{"formula": "alpha-gallia", "sg": "#167", "case": "Ag_Ga defect", "xc": "HSE06", "Ag–O nearest-neighbour bond length for charge +2 [Å]": 1.98, "distance of the Ag atom from the lattice site, charge +2 [Å]": 0.17, "Ag–O nearest-neighbour bond length for charge +1 [Å]": 1.98, "distance of the Ag atom from the lattice site, charge +1 [Å]": 0.09, "Ag–O nearest-neighbour bond length for charge 0 [Å]": 2.07, "distance of the Ag atom from the lattice site, charge 0 [Å]": 0.02}
{"formula": "monoclinic zirconium oxide", "case": "Ag_Zr defect", "xc": "HSE06", "Ag–O nearest-neighbour bond length for charge -2 [Å]": 2.07, "distance of the Ag atom from the lattice site, charge -2 [Å]": 0.52, "Ag–O nearest-neighbour bond length for charge -3 [Å]": 2.26, "distance of the Ag atom from the lattice site, charge -3 [Å]": 0.11}
{"formula": "HfO2", "sg": "Pca21", "case": "interstitial Ag", "xc": "DD-RSH-CAM", "Ag–O nearest-neighbour bond length for charge +3 [Å]": 1.92, "Ag–O nearest-neighbour bond length for charge +2 [Å]": 1.99, "Ag–O nearest-neighbour bond length for charge +1 [Å]": 2.10, "Ag–O nearest-neighbour bond length for charge -1 [Å]": 2.26}
{"formula": "α-aluminium oxide", "sg": "#167", "case": "Ag_i defect", "xc": "r2SCAN", "Ag–O nearest-neighbour bond length for charge -1 [Å]": 2.20}
{"formula": "cubic indium sesquioxide", "case": "Ag_In defect, 24d site, 6-fold O coordination, mean distance 2.19 Å", "xc": "DD-RSH-CAM", "Ag–O nearest-neighbour bond length for charge +2 [Å]": 1.96, "distance of the Ag atom from the lattice site, charge +2 [Å]": 0.15, "Ag–O nearest-neighbour bond length for charge +1 [Å]": 1.97, "distance of the Ag atom from the lattice site, charge +1 [Å]": 0.15, "Ag–O nearest-neighbour bond length for charge 0 [Å]": 1.97, "distance of the Ag atom from the lattice site, charge 0 [Å]": 0.16}
{"formula": "cuprite dicopper oxide", "case": "Ag_Cu defect", "xc": "DD-RSH-CAM", "Ag–O nearest-neighbour bond length for charge 0 [Å]": 2.11, "distance of the Ag atom from the lattice site, charge 0 [Å]": 0.00}
{"formula": "wurtzite zinc(II) oxide", "case": "Ag_Zn defect", "xc": "r2SCAN", "remark": "this charge state isn't settled", "Ag–O nearest-neighbour bond length for charge +1 [Å]": 2.16, "distance of the Ag atom from the lattice site, charge +1 [Å]": 0.03}
{"formula": "sinoite (disilicon dinitride oxide)", "case": "Ag_i defect", "xc": "r2SCAN", "remark": "this charge state isn't settled", "Ag–O nearest-neighbour bond length for charge -2 [Å]": 2.35, "Ag–Si nearest-neighbour bond length for charge -3 [Å]": 2.49}
{"formula": "rutile TiO2", "sg": "P42/mnm", "case": "interstitial Ag", "xc": "HSE06", "Ag–O nearest-neighbour bond length for charge +3 [Å]": 1.90, "Ag–O nearest-neighbour bond length for charge +1 [Å]": 2.10}
{"formula": "A-lanthanum(III) oxide", "case": "Ag_i defect", "xc": "HSE06", "Ag–O nearest-neighbour bond length for charge +3 [Å]": 2.26, "Ag–O nearest-neighbour bond length for charge +2 [Å]": 2.24, "Ag–O nearest-neighbour bond length for charge +1 [Å]": 2.43, "Ag–O nearest-neighbour bond length for charge -1 [Å]": 2.53}